| formula | system | theory | remark | ¹⁷O QCC (C_Q) [MHz] | asymmetry parameter of the nuclear quadrupole interaction |
|---|---|---|---|---|---|
| amorphous InGaZnO4 of low density (5.53 g/cm³) | O atom (bonded to 2 Ga and 1 Zn; 3.86 Å from the defect) at interstitial H (charge -1; as a hydroxyl; nearest metals Zn at 2.6 Å, In at 2.8 Å, Ga at 2.9 Å, Ga at 2.9 Å and In at 3.1 Å) | DFT (r2SCAN) | such values missed their lab check; a learned potential made the glass; it may ionize in a larger cell; metals trap two of the electrons, and in HSE06 such forms are almost never as stable as charge +1; the sign means little, as η is near 1 | -5.54 | 0.94 |